Simulation summary

Ni5Pd7 in C2/m, no. 12, (100) face, d_slab = 16.3 Å / SOGGA / total magnetic moment per atom 0.51 μB per atom
VZrS4 in Pc, no. 7, (010) face, d_slab = 12.0 Å / DFT-PBEsol / total magnetic moment per atom 0.17 μB per atom
Os2NpSi2 in I4/mmm, no. 139, (100) face, d_slab = 6.2 Å / DFT-r2SCAN (remark: doubtful: the cell isn't fully relaxed) / total magnetic moment per atom 0.81 μB per atom
MnFeNiGa in F-43m, (110) surface, 8.0 Å film / HISS / total magnetic moment per atom 1.75 μB per atom
CrSeI in Pmmn, sheet, 2 layers / HSEsol / total magnetic moment per atom 1.00 μB per atom
CrU2N3 in Immm, no. 71 / TM (remark: doubtful) / total magnetic moment per atom 0.33 μB per atom
Ni4Pd in I4/mmm, no. 139 / DFT-HSE06 / total magnetic moment per atom 0.78 μB per atom
GaCr2C in R-3m, no. 166, (11-20) face, d_slab = 8.5 Å / DFT (LDA) / total magnetic moment per atom 0.47 μB per atom
CoMoGe, thin (001)-oriented layer, around 14 Å in thickness, indices relative to the ordered structure's axes, outermost Mo exchanged for Zr / DFT-PBEsol / total magnetic moment per atom 0.07 μB per atom
Ni2Ge3O8 in C2/m, no. 12, (110) face, d_slab = 4.9 Å / DFT-HSE06 / total magnetic moment per atom 0.31 μB per atom
Co5Mn in P4/mmm, no. 123, (110) face, d_slab = 10.3 Å / DFT-PBEsol (remark: doubtful) / total magnetic moment per atom 1.44 μB per atom
AgFe2S3 in P2_1/c, no. 14, (010) face, d_slab = 9.2 Å / DFT-r2SCAN / total magnetic moment per atom 0.96 μB per atom